Q: What does PBEsol give for Al2Co3Tl (space group P4/mmm, #123)?
A: The atomic volume is 12.7 Å^3/atom.

Q: What does PBEsol give for HfN6Nb2Ru3 (space group P312, #149)?
A: The B0 is 322 GPa.